According to r2SCAN meta-GGA, Sn in Si(001) at +3.35% strain under Sb at Δμ = −0.39 eV has a surface energy of 0.669 J/m², a clearing potential of -1.14 eV, a distance to a phase boundary of 0.69 eV and a segregation energy of -0.266 eV.
According to r2SCAN meta-GGA, La2CoPd (Amm2) has a largest atomic moment of 1.41 μB, a magnetisation of 0.00 T, a size of the spin polarisation at Fermi level of 0.0 % and a lead of parallel spins over the best other order of -41 meV per magnetic atom.
According to r2SCAN meta-GGA, rhombohedral Al2GaScO6 (R-3, no. 148) has a magnetic moment of 0.0 μB/atom.
At the r2SCAN+rVV10 level, orthorhombic PbCsBr3 (Pnma, no. 62) shows a magnetic moment of 0.0 μB/atom.
At the HSE06, with the vacuum from r2SCAN+rVV10 level, an orthorhombic AgNbO7Se2(100) slab (Cmcm, no. 63) shows an electron affinity by HSE06 at the most stable face of 2.87 eV.
At the r2SCAN meta-GGA level, trigonal Al4Ni2CaSi3 (P-3m1, no. 164) shows a formation energy of -0.4 eV/atom.
At the r2SCAN+rVV10 level, a chalcopyrite ZnSiP2(110) slab (I-42d, no. 122) shows an ionisation energy by the slab's functional of 5.64 eV and an electron affinity by the slab's functional of 4.14 eV.
At the r2SCAN meta-GGA level, LaZnGa (Pnma) shows a volume of 23 Å³/atom.